DFT results

According to HSE06-D3(BJ)//r²SCAN+rVV10, the reaction La* + 3 F* + NMe3(g) → La vacancy + LaF3(NMe3)(g) at a top La atom (originally bonded to 9 F) on (0001) LaF3 (cell area 1.33 nm²) (remark: not checked against measurements) has an energy of the overall reaction per atom removed of 4.78 eV.